Calculated properties

compound & symmetry & theory & cell volume per atom [Å³ per atom] \\
\hline
VAsP & C2/m & DFT (r2SCAN) & 14.7 \\